- Zr4CoN5 (I4/m), spins alternating (001) planes: HSE06 hybrid DFT magnetic moment 0.0 μ_B/atom
- GaIr3B (R-3m): BEEF-vdW N(E) within ~0.2 eV of EF 0.722 states/eV per atom